Q: What does PBEsol ΔSCF on r²SCAN+rVV10 geometries give for a C atom (in C5MoO5; bonded to O and Mo; C-O 1.15 Å, C-Mo 1.97 Å) of the adsorbed product of the step Mo(CO)6 → Mo(CO)5* + CO on OH-terminated m-HfO2(-111) (terminal OH: 2.3 nm⁻², bridging OH: 2.3 nm⁻²) (coverage 0.76 × 10¹⁴ cm⁻²) (remark: its lab check passed, but had no case like this; the product may have lower forms)?
A: The C 1s XPS binding energy referred to the vacuum level of the surface before adsorption and calibrated to a single measured peak is 291.51 eV.

Q: What does HSE06 ΔSCF on r²SCAN+rVV10 geometries give for a C atom (in a molecule with no bond to the surface; bonded to 2 C and S) of intact adsorbed PhSH on SiO2 (amorphous, Si-CH3 coverage 4.1 nm⁻²) (coverage 0.69 × 10¹⁴ cm⁻²) (remark: its lab check passed, but had no case like this; one small patch, and a learned potential made the glass)?
A: The C 1s XPS binding energy referred to the vacuum level of the surface before adsorption and calibrated to a single measured peak is 290.15 eV.

Q: What does RPBE ΔSCF on r²SCAN+rVV10 geometries give for a C atom (in CH3Cl2Si; bonded to 3 H and Si) of reacted SiMeCl3 (split into CH3Cl2Si (on Ru) and Cl (on Ru)) on bare Ru(0001) (coverage 0.99 per nm²) (remark: its lab check passed, but had no case like this; other products may be lower)?
A: The C 1s binding energy (referenced to the Fermi level, calibrated to one measured line) is 284.04 eV.

Task: estimate the PBEsol ΔSCF on r²SCAN+rVV10 geometries result for a C atom (bonded to 3 H and C, and to Al of the surface) of intact adsorbed GaEt3 on bare alpha-Al2O3 (0001) (coverage 0.73 × 10¹⁴ cm⁻²) (remark: its lab check passed, but had no case like this; at best metastable, as a reacted form is lower).
Answer: C 1s XPS binding energy referred to the vacuum level of the surface before adsorption and calibrated to a single measured peak 290.76 eV